Calculations on BaY2F8 [C2/m] with r2SCAN+rVV10 yield a ΔEf of -4.48 eV per atom. With r2SCAN meta-GGA, we obtain for SrRuO4 [Cmc2_1, orthorhombic] a ΔEf of -1.77 eV per atom. Calculations on Sr3Ca2Si5 [Cmcm] with r2SCAN meta-GGA yield a ΔEf of -0.56 eV per atom. With r2SCAN+U, we obtain for CuCoO3 [R32] a ΔEf of -0.91 eV per atom. Calculations on ScHf3N5 [Cm] with r2SCAN+rVV10 yield a ΔEf of -1.99 eV per atom. With HSE06 hybrid DFT, we obtain for BaTaCN [P4/nmm, tetragonal] a ΔEf of -0.77 eV per atom. With GGA-PBE, we obtain for Cr4SiB4 [P-4m2] a ΔEf of -0.46 eV per atom. Calculations on LaY2N3 [I4/mmm, tetragonal] with r2SCAN meta-GGA yield a ΔEf of -1.75 eV per atom. Calculations on BeAl2C2 [R-3m] with r2SCAN meta-GGA yield a ΔEf of -0.20 eV per atom. Calculations on Gd3NiGe2 [Pnma] with r2SCAN meta-GGA yield a ΔEf of -0.84 eV per atom. Calculations on bismuth copper oxysulfide (BiCuOS) [P4/nmm, tetragonal] with GGA-PBE yield a ΔEf of -0.67 eV per atom. When HgI2 (tetragonal, P42/nmc) is measured, the formation enthalpy is -105.4 kJ/mol, or -0.3641 eV/atom (298 K). Calculations on HgI2 [C2/m] with r2SCAN+D4 yield a ΔEf of -0.34 eV per atom. With r2SCAN meta-GGA, we obtain for CoNi5Ir [Cm] a ΔEf of 0.00 eV per atom. Calculations on CoMnS2 [P-4m2, tetragonal] with r2SCAN+rVV10 yield a ΔEf of -0.78 eV per atom. Calculations on K6AsI3 [P21/c] with GGA-PBE yield a ΔEf of -0.99 eV per atom. With r2SCAN+rVV10, we obtain for Cs2CaSnBr6 [Fm-3m, cubic] a ΔEf of -1.78 eV per atom. With r2SCAN meta-GGA, we obtain for RbNi4As2 [R-3m] a ΔEf of -0.29 eV per atom. Calculations on LaZrI6 [P2/m] with r2SCAN+rVV10 yield a ΔEf of -1.37 eV per atom. With r2SCAN+rVV10, we obtain for Cr2SbAsO6 [R3, rhombohedral] a ΔEf of -1.93 eV per atom. Calculations on MgNiO2(OH)2 [Pm, monoclinic] (spin-paired calculation) with r2SCAN meta-GGA yield a ΔEf of -1.45 eV per atom. With r2SCAN meta-GGA, we obtain for Ba3ZnON2 [P4/mmm, tetragonal] a ΔEf of -1.22 eV per atom. Calculations on Rb9Cr2P4H5 [C2/m, monoclinic] with r2SCAN+rVV10 yield a ΔEf of -0.36 eV per atom. With r2SCAN meta-GGA, we obtain for CrIr2Pt [P3121] a ΔEf of -0.25 eV per atom. With r2SCAN meta-GGA, we obtain for URh2In [I4/mmm, tetragonal] a ΔEf of -0.59 eV per atom. With GGA-PBE, we obtain for Li3In [R-3m, rhombohedral] a ΔEf of -0.26 eV per atom. Calculations on TlInBr2 [Pmmn, orthorhombic] with r2SCAN+rVV10 yield a ΔEf of -0.84 eV per atom. Calculations on ThRuP [P-6m2, hexagonal] with r2SCAN+rVV10 yield a ΔEf of -1.06 eV per atom. With r2SCAN meta-GGA, we obtain for Ti5MnSb2 [I4/mcm] a ΔEf of -0.45 eV per atom. With r2SCAN+U, we obtain for Cs2RbMnO4 [P21/m] a ΔEf of -1.79 eV per atom. Calculations on NiHPO4·3H2O [P1, triclinic] with r2SCAN+U+rVV10 yield a ΔEf of -1.41 eV per atom. Calculations on YPtAs [P6_3mc, hexagonal] with GGA-PBE yield a ΔEf of -1.22 eV per atom. Calculations on MnBr2·2H2O [C2/m] with r2SCAN+U+rVV10 yield a ΔEf of -1.16 eV per atom.